Calculated properties

bare (0001) face of ruthenium, HfCl4 adsorbed on a full inhibitor layer of benzenethiol (bound by PhSH → C6H5S* + ½ H2; 1.9 per nm²), 1.57 nm² cell / r2SCAN+rVV10 / shortest distance from the molecule's Hf to an inhibitor's S: 2.88 Å / height of the precursor's Hf above the undisturbed layer's top heavy atom: 2.6 Å / net Bader charge of the adsorbed molecule: -0.10 e